When an adatom of Ti on free-standing monolayer 2H-MoTe2 is calculated with rev-vdW-DF2 (remark: the same atoms are lower as another defect; such values missed their lab check), the ε(2+/+) − E_v is -0.23 eV, the E_c − ε(2+/+) is 1.34 eV, the (+2/+1) transition level referenced to vacuum is -5.31 eV, the ε(+/0) − E_v is 0.57 eV, the E_c − ε(+/0) is 0.54 eV and the (+1/0) transition level referenced to vacuum is -4.51 eV.
We ran HSE06 hybrid DFT on Mo_i in baddeleyite-type HfO2 (remark: a lower state may be missing; less sure for a partly filled d or f shell; a charge may not be stable; an unsure finite-size correction; the carriers may be the host's own; the host's gap may be too narrow; this method missed its lab check) and found that its ε(6+/5+) − E_v is 0.27 eV and its E_c − ε(6+/5+) is 5.42 eV.
When substitutional C on the B site (C_B) in freestanding monolayer h-BN is calculated with r2SCAN+rVV10 (remark: such values missed their lab check), the ε(+/0) − E_v is 2.47 eV and the (+1/0) transition level referenced to vacuum is -3.57 eV.
When C_i in alpha-Ge is calculated with G₀W₀@r2SCAN + r2SCAN relaxation energies (remark: an unsure finite-size correction; a lower state may be missing; spin-orbit coupling matters here, and is left out; a charge may not be stable; not converged with the cell's size; not checked against measurements), the ε(0/-) − E_v is 0.52 eV.
We ran r2SCAN+rVV10 on the V_S vacancy in freestanding 1L-WS2 (2H phase) at biaxial strain ε = +4% (tensile) (remark: such values missed their lab check) and found that its ε(0/-) − E_v is 1.21 eV, its E_c − ε(0/-) is -0.19 eV and its (0/-1) transition level referenced to vacuum is -4.48 eV.
When Mo_i in As1 In4 P3 (space group P-43m) (an ordered alloy) is calculated with r2SCAN+rVV10 with HSE06 band edges (remark: a lower state may be missing; less sure for a partly filled d or f shell; a charge may not be stable; an unsure finite-size correction), the ε(4+/3+) − E_v is 0.08 eV and the E_c − ε(4+/3+) is 1.07 eV.
When Cu_i in InSb-I is calculated with HSE06 + a hydrogenic model with r2SCAN's band mass (remark: an unsure finite-size correction; a lower state may be missing; spin-orbit coupling matters here, and is left out; less sure for a partly filled d or f shell; this method missed its lab check), the ε(+/0) − E_v is 0.36 eV and the E_c − ε(+/0) is 0.00 eV.
We ran G₀W₀@r2SCAN + r2SCAN relaxation energies on Sb on Al's site in wurtzite AlN (space group P63mc) (remark: an unsure finite-size correction; a charge may not be stable; the host's gap may be too narrow; not converged with the cell's size; not checked against measurements) and found that its ε(2+/+) − E_v is 3.51 eV.
We ran HISS on the V_O–V_O center in Ga1 In1 O4 Zn1 (space group P2/m) (with its cations ordered, on the O site with 2 Ga + 2 Zn neighbours at a mean 1.99 Å and the O site with 2 Ga + 2 Zn neighbours at a mean 1.99 Å, net spin 1 μB at charge +1 and 0 μB at charge 0, in a metastable form at charge +1) (remark: one charge is never the lowest (negative U); this method missed its lab check) and found that its ε(+/0) − E_v is 3.00 eV and its E_c − ε(+/0) is 1.05 eV.
We ran DD-RSH-CAM on interstitial vanadium (V, which isn't a vacancy) in diamond cubic Si (space group Fd-3m) (remark: a lower state may be missing; less sure for a partly filled d or f shell; this method missed its lab check) and found that its ε(2+/+) − E_v is 0.55 eV and its E_c − ε(2+/+) is 0.54 eV.
When S_O in Hf1 O4 Zr1 (space group P21) (an ordered alloy, on the 2a site with 2 Zr + 1 Hf + 1 O neighbours at a mean 2.21 Å) is calculated with r2SCAN with HSE06 band edges (remark: the host's gap may be too narrow), the ε(2+/0) − E_v is 1.84 eV and the E_c − ε(2+/0) is 3.87 eV.
We ran PBEsol on r2SCAN geometries on an extra Ir atom in organosilicate glass (SiCOH) with two methyl groups to three Si (mean over cells' lowest sites) (remark: not checked against measurements; the glass is a bond-switching model) and found that its ε(+/0) − E_v is 2.57 eV and its ε(0/-) − E_v is 3.32 eV.